When the (011) facet of Pd₃(AsO₄)₂ (P1̄, triclinic) (Pd termination above 2 O) is calculated with DFT (r2SCAN), the specific surface energy is 0.60 J/m2.
When the (0001) surface of Sc4PdAgZn2 (R-3m) (ending in half a plane of Ag over Sc) is calculated with DFT (r2SCAN), the specific surface energy is 1.40 J/m2.
When the (010) facet of YCo₃O₆ (C2/m, monoclinic) (CoO₂ termination above YCoO₂) is calculated with r²SCAN+U, the specific surface energy is 1.89 J/m2.
When the (001) facet of gillespite II (BaFeSi₄O₁₀) (Ba termination above 2 O) is calculated with r²SCAN+U, the specific surface energy is 0.64 J/m2.
We ran r²SCAN+rVV10 on the (010) facet of ZnSnSbP (Cc, monoclinic) (SnSb termination above P) and found that its specific surface energy is 0.75 J/m2.
We ran r²SCAN+rVV10 on the (100) facet of NH₄K₅Zn₄Sn₅S₁₇ (I4̄m2, tetragonal) (S termination above 2 K, Sn and ZnS₅) and found that its specific surface energy is 0.36 J/m2.
When the (110) surface of Cu7Si (Fm-3m) (ending in half a plane of Cu over Cu3Si) is calculated with DFT (r2SCAN), the specific surface energy is 1.72 J/m2.
We ran DFT (r2SCAN) on the (100) facet of LaCoZn₂ (Cmcm, orthorhombic) (LaCoZn₂ termination above LaCoZn₂) and found that its specific surface energy is 1.18 J/m2.
We ran DFT (r2SCAN) on the (001) facet of ScVO₂(SeO₃)₂ (P2₁/c, monoclinic) (O₂Se termination above O) and found that its specific surface energy is 0.31 J/m2.
We ran r²SCAN+rVV10 on the (110) facet of Rb₂S₃ (Cmc2₁, orthorhombic) (Rb termination above S and S) and found that its specific surface energy is 0.27 J/m2.
When the (112̄0) facet of V₃S₄ (P6₃/m, hexagonal) (half a layer of S termination above V) is calculated with DFT (r2SCAN), the specific surface energy is 0.63 J/m2.
When the (01-12) surface of V5Ga2C3 (R-3m) (ending in Ga over V, V, C and VC) is calculated with DFT (r2SCAN), the specific surface energy is 2.05 J/m2.
We ran DFT (r2SCAN) on the (101) facet of anti-ThCr2Si2-type Gd₂BiO₂ (half a layer of Bi termination above O) and found that its specific surface energy is 0.83 J/m2.
When the (100) facet of Ti₅GaSb₂ (I4/mcm, tetragonal) (Ti termination above Sb) is calculated with DFT (r2SCAN), the specific surface energy is 1.57 J/m2.
We ran DFT (r2SCAN) on the (110) facet of C15b MgCu₄Sn (half a layer of Cu termination above MgCu₂Sn) and found that its specific surface energy is 1.39 J/m2.
When the (001) surface of BaAl2Si2 (Cmcm) (ending in half a plane of Ba over Si) is calculated with DFT (r2SCAN), the specific surface energy is 0.90 J/m2.
When the (001) facet of Mg₂Sn₂As₃P (C2, monoclinic) (half a layer of As termination above Mg) is calculated with r²SCAN+rVV10, the specific surface energy is 0.88 J/m2.
We ran r²SCAN+rVV10 on the (101̄) facet of LaSn₃S₆ (P2₁/m, monoclinic) (2 S termination above Sn) and found that its specific surface energy is 0.31 J/m2.
We ran DFT (r2SCAN) on the (100) facet of ScNi₂Ga (Fm3̄m, cubic) (half a layer of Ni termination above ScGa) and found that its specific surface energy is 1.97 J/m2.
When the (110) facet of Cu3Au-type PdCu₃ (half a layer of Cu termination above PdCu) is calculated with DFT (r2SCAN), the specific surface energy is 1.81 J/m2.
When the (101̄0) facet of LiMnFeF₆ (P321, trigonal) (half a layer of F termination above half a layer of F and F) is calculated with r²SCAN+U, the specific surface energy is 0.71 J/m2.
We ran DFT (r2SCAN) on the (112̄0) facet of 6H-ZnSe (ZnSe termination above ZnSe) and found that its specific surface energy is 0.41 J/m2. Experiment gives ZnSe (F-43m) a surface energy of 0.6 J/m² ((110) face, fracture energy, fracture experiments).
We ran DFT (r2SCAN) on the (110) facet of Pr₁₁Ni₄In₉ (Cmmm, orthorhombic) (half a layer of Pr termination above PrIn) and found that its specific surface energy is 0.93 J/m2.
When the (010) surface of CaTiN2 (Pmmn) (ending in CaTiN2 over CaTiN2) is calculated with DFT (r2SCAN), the specific surface energy is 1.28 J/m2.